Relaxed structures from a DFT study of N on C's site at the C core of the 30° Shockley partial in SiC (F-43m)

They can include metastable forms and reference structures, such as a clean host or a free molecule. Learned potentials proposed many of the starting structures, and made any amorphous part.

The defect in the dipole's cell (C287NSi288, net moment 1 μB), relaxed in r2SCAN:
576
Lattice="16.4965 -15.1155 0.7512 15.6266 15.1155 -0.6638 0 0 12.3218" pbc="T T T"
C 9.61 7.229 -0.275
Si 20.341 5.351 -0.167
C 20.323 7.231 -0.172
Si 11.406 7.854 -0.19
Si 22.092 7.872 -0.228
C 11.426 9.748 -0.169
C 16.851 2.197 -0.057
Si 13.265 2.822 -0.095
Si 18.616 2.832 -0.082
C 13.22 4.709 -0.145
C 18.572 4.716 -0.125
Si 15.003 5.337 -0.123
C 14.988 7.225 -0.133
Si 16.77 7.852 -0.128
C 16.778 9.74 -0.102
Si 13.222 10.371 -0.107
Si 18.558 10.367 -0.12
C 18.594 12.255 -0.067
Si 11.61 0.301 0.029
C 13.272 12.262 -0.036
Si 15.072 12.898 -0.016
C 9.868 -0.347 0.08
Si 9.958 -2.228 0.22
Si 20.633 -2.187 0.177
C 22.521 -5.334 0.316
C 24.322 -2.76 0.332
Si 8.231 -4.757 0.364
Si 24.316 -4.681 0.386
C 8.217 -2.892 0.354
C 6.458 -5.374 0.455
Si 4.746 -2.234 0.557
Si 26.151 -2.173 0.653
C 4.878 -0.341 0.665
Si 3.126 0.309 0.742
C 31.688 -0.322 0.847
Si 29.933 0.318 0.898
C 3.259 2.202 0.913
C 26.305 -0.285 0.955
Si 5.076 2.806 0.976
Si 26.524 2.896 1.136
C 5.107 4.705 1.053
C 26.545 4.767 1.168
Si 6.908 5.317 1.186
Si 8.71 7.873 1.239
C 8.769 2.151 1.317
C 24.752 2.349 1.256
C 10.523 4.701 1.327
Si 22.994 5.392 1.286
C 22.982 7.261 1.294
Si 10.557 2.809 1.383
Si 21.271 2.847 1.4
C 15.901 4.71 1.425
C 21.235 4.731 1.364
Si 12.313 5.333 1.379
Si 17.676 5.339 1.416
C 12.305 7.225 1.364
C 17.657 7.222 1.408
Si 19.431 7.849 1.381
Si 14.094 7.852 1.405
C 14.109 9.742 1.432
C 19.428 9.729 1.405
Si 15.896 10.37 1.449
C 23.088 -0.309 1.489
Si 19.599 0.32 1.548
C 14.175 2.194 1.468
C 19.515 2.206 1.463
Si 15.948 2.824 1.47
C 15.941 12.261 1.51
Si 17.731 12.896 1.499
C 12.501 -0.325 1.598
C 17.843 -0.318 1.579
Si 8.957 0.284 1.594
Si 14.265 0.309 1.569
Si 24.728 0.53 1.591
C 14.405 -12.902 1.693
Si 16.189 -12.272 1.673
C 16.233 -10.382 1.731
Si 18.02 -9.755 1.743
C 14.446 -5.347 1.749
Si 16.22 -4.719 1.735
C 16.172 -2.834 1.683
Si 12.599 -2.209 1.695
Si 17.941 -2.203 1.68
Si 12.691 -9.736 1.779
C 12.691 -7.855 1.795
C 18.033 -7.865 1.764
Si 14.465 -7.231 1.763
Si 19.821 -7.24 1.799
C 19.812 -5.347 1.779
Si 10.883 -4.728 1.807
Si 21.599 -4.712 1.827
C 10.842 -2.846 1.765
C 21.557 -2.823 1.761
Si 23.334 -2.158 1.783
C 23.418 -7.887 1.916
Si 9.131 -7.235 1.888
C 9.115 -5.359 1.896
Si 7.341 -2.308 1.938
C 25.221 -5.33 1.963
Si 5.572 -4.767 2.021
C 7.359 -0.487 1.952
Si 27.028 -4.726 2.111
C 5.581 -2.901 2.066
C 27.068 -2.833 2.188
Si 28.886 -2.215 2.263
C 2.219 -0.324 2.269
Si 0.459 0.314 2.32
Si 5.765 0.3 2.281
C 29.033 -0.321 2.416
Si 27.299 0.324 2.504
C 5.969 2.177 2.535
C 27.38 2.226 2.645
Si 25.66 5.389 2.728
Si 7.805 2.749 2.788
Si 23.89 2.949 2.824
C 7.811 4.667 2.767
C 23.876 4.802 2.814
Si 9.605 5.321 2.84
C 9.609 7.229 2.807
C 22.163 2.225 2.94
C 13.218 4.706 2.937
Si 20.342 5.348 2.913
C 14.987 7.223 2.948
C 20.322 7.228 2.909
Si 11.404 7.855 2.891
Si 22.093 7.863 2.855
C 11.422 9.751 2.913
Si 22.223 0.333 3.039
C 11.48 2.183 2.962
C 16.854 2.197 3.021
Si 13.263 2.819 2.988
Si 18.617 2.831 2.998
C 18.573 4.714 2.955
Si 15.001 5.335 2.958
Si 16.768 7.85 2.953
C 16.775 9.738 2.979
Si 13.218 10.372 2.975
Si 18.555 10.365 2.963
C 13.262 12.264 3.047
C 18.59 12.255 3.018
C 15.183 -0.321 3.116
C 20.486 -0.31 3.116
Si 11.593 0.3 3.129
Si 16.94 0.311 3.103
Si 15.061 12.898 3.065
C 17.067 -12.905 3.2
Si 18.864 -12.278 3.213
C 13.506 -2.839 3.235
C 18.854 -2.832 3.245
Si 15.268 -2.206 3.208
C 9.822 -0.351 3.217
Si 13.531 -12.265 3.252
C 13.568 -10.375 3.303
C 18.909 -10.386 3.282
Si 20.706 -9.767 3.336
Si 15.348 -9.749 3.28
C 15.356 -7.861 3.3
Si 11.801 -7.233 3.345
Si 17.137 -7.235 3.3
C 11.783 -5.356 3.333
C 17.121 -5.347 3.284
Si 13.55 -4.722 3.287
Si 18.902 -4.72 3.301
Si 9.95 -2.229 3.314
Si 20.629 -2.194 3.262
C 10.029 -7.86 3.403
C 20.724 -7.868 3.352
Si 22.518 -7.239 3.429
C 22.523 -5.33 3.396
C 24.332 -2.749 3.409
C 6.457 -5.382 3.541
Si 8.226 -4.759 3.467
Si 24.319 -4.677 3.465
C 8.203 -2.874 3.488
Si 4.747 -2.24 3.646
Si 26.18 -2.185 3.73
C 4.863 -0.344 3.785
Si 3.11 0.309 3.839
C 31.664 -0.321 3.927
C 26.42 -0.317 4.046
Si 29.912 0.318 3.985
Si 24.774 0.528 3.955
C 3.249 2.205 3.999
Si 5.06 2.824 4.066
C 5.1 4.717 4.138
Si 26.538 2.903 4.22
C 26.551 4.772 4.248
C 24.781 2.342 4.341
Si 6.904 5.321 4.267
Si 8.708 7.874 4.319
C 8.747 2.123 4.41
C 10.516 4.691 4.408
C 21.233 4.728 4.445
Si 22.992 5.388 4.374
C 12.302 7.221 4.444
C 22.983 7.253 4.377
C 14.183 2.195 4.546
C 19.511 2.205 4.543
Si 10.549 2.793 4.467
Si 15.952 2.825 4.549
Si 21.267 2.846 4.483
C 15.903 4.71 4.505
Si 12.309 5.328 4.46
Si 17.677 5.338 4.496
C 17.657 7.221 4.488
Si 14.091 7.849 4.485
Si 19.431 7.847 4.462
C 14.105 9.739 4.512
C 19.427 9.726 4.487
Si 15.891 10.368 4.529
C 23.197 -0.272 4.595
Si 14.287 0.309 4.639
Si 19.588 0.32 4.637
C 15.93 12.258 4.588
Si 17.713 12.896 4.577
C 12.541 -0.33 4.661
C 17.835 -0.318 4.662
C 14.397 -12.901 4.774
Si 16.183 -12.271 4.753
C 16.23 -10.38 4.811
Si 18.018 -9.752 4.823
C 18.033 -7.861 4.844
Si 14.466 -7.23 4.844
C 14.446 -5.347 4.83
Si 16.22 -4.719 4.816
C 10.864 -2.865 4.832
C 16.171 -2.834 4.764
C 21.574 -2.809 4.841
Si 12.614 -2.215 4.768
Si 17.939 -2.203 4.762
Si 8.923 0.252 4.804
Si 12.694 -9.734 4.859
C 12.692 -7.854 4.876
Si 19.822 -7.236 4.88
C 19.816 -5.342 4.859
Si 10.892 -4.744 4.881
Si 21.605 -4.704 4.907
Si 23.364 -2.14 4.871
C 23.416 -7.884 4.997
Si 9.139 -7.26 4.961
C 9.134 -5.401 4.962
C 25.219 -5.329 5.044
Si 5.572 -4.772 5.105
Si 7.338 -2.308 5.106
Si 27.025 -4.727 5.197
C 5.575 -2.904 5.157
C 27.062 -2.833 5.281
C 2.176 -0.323 5.342
Si 28.878 -2.209 5.352
Si 0.436 0.317 5.394
Si 5.703 0.289 5.393
C 29.007 -0.314 5.518
Si 27.251 0.337 5.604
C 5.95 2.177 5.612
C 7.333 -0.495 5.672
C 27.378 2.231 5.732
C 7.806 4.671 5.846
Si 25.658 5.383 5.812
Si 7.795 2.756 5.868
Si 23.896 2.905 5.894
C 23.881 4.776 5.891
Si 9.604 5.322 5.919
C 9.608 7.229 5.886
Si 22.092 7.858 5.934
C 11.5 2.184 6.038
C 22.16 2.225 6.016
C 13.223 4.71 6.016
C 18.572 4.714 6.036
Si 15.004 5.337 6.038
Si 20.341 5.346 5.994
C 14.987 7.223 6.028
C 20.322 7.224 5.989
Si 16.767 7.85 6.033
Si 11.404 7.853 5.971
C 11.423 9.748 5.993
Si 18.548 10.362 6.041
Si 22.257 0.343 6.102
C 16.854 2.197 6.103
Si 13.272 2.824 6.065
Si 18.617 2.83 6.079
C 16.771 9.736 6.059
Si 13.219 10.37 6.054
C 18.566 12.247 6.095
C 13.265 12.261 6.126
Si 15.062 12.898 6.147
C 15.18 -0.32 6.204
C 20.501 -0.304 6.18
Si 11.668 0.298 6.189
Si 16.938 0.311 6.187
C 17.057 -12.902 6.28
Si 13.528 -12.265 6.337
Si 18.853 -12.272 6.295
C 13.507 -2.838 6.32
C 18.856 -2.83 6.324
Si 15.269 -2.205 6.292
Si 20.632 -2.188 6.337
C 9.974 -0.367 6.255
C 13.568 -10.375 6.385
C 18.905 -10.381 6.362
Si 20.701 -9.763 6.42
Si 15.347 -9.749 6.362
C 15.356 -7.86 6.381
C 20.721 -7.866 6.436
Si 11.8 -7.235 6.429
Si 17.137 -7.234 6.381
C 11.783 -5.357 6.418
C 17.122 -5.346 6.365
Si 13.55 -4.722 6.37
Si 18.903 -4.718 6.382
Si 9.992 -2.257 6.38
C 10.028 -7.863 6.491
Si 22.516 -7.24 6.51
C 22.52 -5.332 6.477
Si 8.257 -4.823 6.526
Si 24.316 -4.68 6.547
C 8.277 -3.002 6.52
C 24.322 -2.759 6.494
C 6.464 -5.394 6.616
Si 4.704 -2.234 6.716
Si 26.151 -2.173 6.814
C 4.727 -0.339 6.84
Si 3.039 0.318 6.917
C 31.671 -0.321 7.012
C 26.306 -0.284 7.116
Si 29.923 0.319 7.061
C 3.233 2.211 7.08
Si 5.055 2.818 7.142
C 5.098 4.712 7.222
Si 26.524 2.895 7.299
C 26.546 4.766 7.333
Si 6.903 5.319 7.348
C 7.367 -0.507 7.422
C 24.752 2.348 7.418
Si 22.995 5.387 7.448
Si 8.708 7.873 7.4
C 8.786 2.143 7.469
Si 10.566 2.809 7.538
C 10.525 4.701 7.485
C 21.235 4.729 7.526
Si 12.314 5.334 7.539
C 12.305 7.225 7.524
C 22.984 7.254 7.456
Si 19.433 7.851 7.54
C 14.182 2.196 7.628
C 19.515 2.205 7.625
Si 15.952 2.826 7.631
Si 21.271 2.846 7.561
C 15.904 4.711 7.586
Si 17.678 5.34 7.576
C 17.658 7.224 7.568
Si 14.093 7.851 7.566
C 14.106 9.741 7.594
C 19.432 9.731 7.561
Si 15.892 10.369 7.61
C 17.844 -0.317 7.742
C 23.088 -0.309 7.651
Si 9.006 0.265 7.706
Si 14.285 0.31 7.734
Si 19.599 0.32 7.71
C 15.931 12.259 7.672
Si 17.714 12.896 7.661
Si 16.182 -12.27 7.836
C 16.173 -2.833 7.847
Si 17.942 -2.203 7.843
C 12.536 -0.327 7.763
Si 24.729 0.529 7.752
C 14.399 -12.901 7.856
C 16.23 -10.38 7.894
Si 18.016 -9.752 7.906
Si 12.691 -9.737 7.942
C 18.031 -7.862 7.926
Si 14.466 -7.231 7.926
C 14.447 -5.347 7.912
C 19.811 -5.346 7.941
Si 16.22 -4.719 7.898
C 10.866 -2.86 7.926
C 21.557 -2.822 7.923
Si 12.616 -2.211 7.857
Si 23.334 -2.158 7.945
C 12.691 -7.856 7.959
Si 19.82 -7.238 7.963
Si 10.893 -4.74 7.97
Si 21.598 -4.711 7.989
Si 7.365 -2.311 7.996
C 23.416 -7.885 8.078
Si 9.139 -7.255 8.054
C 9.133 -5.393 8.062
C 25.22 -5.33 8.124
Si 5.578 -4.763 8.171
C 5.591 -2.891 8.202
Si 27.026 -4.726 8.273
Si 5.792 0.264 8.291
C 27.067 -2.833 8.35
Si 28.884 -2.216 8.427
C 2.174 -0.325 8.443
Si 0.434 0.317 8.491
C 29.031 -0.322 8.582
Si 27.298 0.324 8.668
C 5.991 2.147 8.668
C 27.379 2.225 8.809
Si 7.816 2.745 8.931
C 7.814 4.663 8.922
Si 25.661 5.389 8.896
Si 23.891 2.949 8.987
C 23.877 4.802 8.978
Si 9.607 5.32 8.997
C 9.609 7.228 8.967
Si 22.095 7.87 9.012
C 11.487 2.184 9.119
C 22.164 2.226 9.102
Si 13.267 2.821 9.146
C 13.221 4.708 9.096
C 18.574 4.717 9.116
Si 15.003 5.337 9.118
Si 20.343 5.351 9.074
C 14.989 7.224 9.108
C 20.325 7.232 9.069
Si 11.405 7.855 9.051
Si 16.77 7.853 9.113
C 16.779 9.74 9.138
C 11.422 9.751 9.074
Si 13.218 10.372 9.137
Si 18.559 10.368 9.118
Si 22.224 0.333 9.201
C 16.855 2.198 9.183
Si 18.618 2.832 9.159
C 13.263 12.264 9.21
C 18.597 12.257 9.168
Si 15.062 12.898 9.23
C 9.832 -0.347 9.323
C 15.185 -0.319 9.287
C 20.486 -0.309 9.278
Si 11.6 0.301 9.269
Si 16.941 0.312 9.269
C 17.058 -12.903 9.365
Si 13.53 -12.265 9.416
Si 18.855 -12.273 9.379
C 18.905 -10.383 9.447
Si 15.347 -9.749 9.444
C 17.121 -5.346 9.447
C 13.509 -2.838 9.404
C 18.854 -2.832 9.408
Si 15.27 -2.205 9.374
Si 20.629 -2.193 9.424
C 13.568 -10.375 9.466
Si 20.703 -9.767 9.504
C 15.355 -7.86 9.463
C 20.723 -7.868 9.517
Si 11.802 -7.233 9.512
Si 17.136 -7.234 9.463
C 11.785 -5.354 9.502
Si 13.552 -4.721 9.453
Si 18.902 -4.719 9.464
Si 9.959 -2.227 9.451
C 10.03 -7.86 9.576
Si 22.517 -7.24 9.591
C 22.522 -5.33 9.557
Si 8.23 -4.748 9.6
Si 24.319 -4.677 9.626
C 8.207 -2.855 9.58
C 24.331 -2.749 9.571
C 6.461 -5.372 9.693
Si 4.754 -2.232 9.778
Si 26.18 -2.185 9.892
C 4.896 -0.342 9.874
Si 3.132 0.306 9.968
C 31.663 -0.322 10.102
Si 24.774 0.528 10.119
C 26.42 -0.317 10.21
Si 29.912 0.318 10.155
C 3.262 2.2 10.152
Si 5.083 2.795 10.212
C 5.109 4.698 10.297
Si 26.538 2.903 10.384
C 26.551 4.772 10.413
Si 6.909 5.315 10.425
C 24.782 2.343 10.504
Si 22.993 5.396 10.535
C 22.982 7.264 10.538
Si 8.709 7.873 10.48
C 8.754 2.122 10.559
Si 10.554 2.795 10.623
Si 21.267 2.849 10.645
C 10.518 4.692 10.567
C 21.234 4.732 10.606
Si 12.311 5.329 10.62
C 12.304 7.222 10.604
C 17.661 7.226 10.649
Si 14.094 7.85 10.645
Si 19.436 7.856 10.621
C 19.437 9.739 10.643
C 14.178 2.195 10.708
C 19.511 2.207 10.705
Si 15.951 2.825 10.711
C 15.904 4.711 10.666
Si 17.679 5.341 10.656
C 14.109 9.741 10.672
Si 15.897 10.37 10.689
C 15.944 12.261 10.749
Si 17.735 12.896 10.735
C 12.512 -0.325 10.827
C 17.835 -0.317 10.826
C 23.197 -0.272 10.756
Si 8.919 0.254 10.849
Si 14.272 0.31 10.805
Si 19.588 0.321 10.799
C 14.397 -12.902 10.938
Si 16.183 -12.271 10.918
C 16.171 -2.833 10.929
Si 12.603 -2.209 10.931
Si 17.939 -2.202 10.925
C 16.23 -10.381 10.975
Si 18.017 -9.753 10.987
Si 12.694 -9.733 11.023
C 12.693 -7.853 11.041
C 18.033 -7.862 11.007
Si 14.466 -7.23 11.008
Si 19.822 -7.236 11.043
C 14.446 -5.346 10.994
C 19.816 -5.342 11.021
Si 10.886 -4.729 11.044
Si 16.22 -4.719 10.979
C 10.847 -2.848 10.995
C 21.574 -2.809 11.003
Si 23.364 -2.14 11.033
Si 9.132 -7.236 11.126
C 9.119 -5.362 11.125
Si 21.605 -4.705 11.069
N 7.362 -0.493 11.124
C 23.417 -7.888 11.157
C 25.22 -5.33 11.205
Si 7.351 -2.254 11.158
Si 5.582 -4.751 11.257
C 5.598 -2.87 11.296
Si 27.025 -4.727 11.358
C 27.062 -2.834 11.443
Si 28.879 -2.209 11.514
C 2.227 -0.325 11.501
Si 5.818 0.258 11.459
Si 0.466 0.314 11.558
C 29.008 -0.315 11.683
Si 27.252 0.337 11.767
C 5.997 2.143 11.761
C 27.379 2.231 11.894
Si 7.814 2.757 12.024
C 7.813 4.67 12.004
Si 25.656 5.392 11.973
Si 23.896 2.909 12.055
C 23.88 4.782 12.051
Si 9.607 5.322 12.079
C 11.487 2.186 12.201
C 22.16 2.227 12.176
C 20.502 -0.303 12.341
Si 16.932 0.311 12.349
Si 22.257 0.345 12.263
C 17.07 -12.905 12.44
C 15.169 -0.319 12.366
Si 13.529 -12.266 12.499
Si 18.868 -12.28 12.452
C 13.569 -10.376 12.547
C 18.91 -10.388 12.523
Si 15.348 -9.749 12.524
C 15.357 -7.861 12.543
Si 17.137 -7.234 12.543
C 17.123 -5.346 12.527
Si 13.546 -4.719 12.532
Si 18.904 -4.718 12.543
C 13.498 -2.835 12.482
C 18.857 -2.83 12.486
Si 15.262 -2.204 12.453
Si 20.708 -9.772 12.578
C 20.724 -7.872 12.594
Si 11.798 -7.228 12.59
C 11.776 -5.348 12.58
C 10.023 -7.848 12.651
Si 22.518 -7.243 12.67
